First-principles data

c-elemental silicon, Wᵢ, charge +1, spin 1/2, about C3v symmetry, nucleus: W with 10 Si at 2.43 to 2.79 Å, part of the defect and with the most spin by PBEsol on HSE06 geometries (remark: transition-metal guests' couplings missed their lab check; sensitive to the k-mesh; much of the isotropic part may be the PAW potential's error; the PAW potential made test molecules' isotropic parts too large; rough, as it's sensitive to the k-mesh; the orbital term is left out, and may be large; the isotropic part lacks core polarization) => isotropic hyperfine parameter a for ¹⁸³W -3.61 MHz